Computed values

Q: What does r2SCAN give for CdBiSbTe [R3m]?
A: The atomic volume is 39.6 Å^3/atom.

Q: What does AM05 give for tetragonal MgYScCo2 [I-4m2] (remark: doubtful: it includes the strain energy of another functional's geometry)?
A: The formation energy per atom is -0.04 eV atom⁻¹.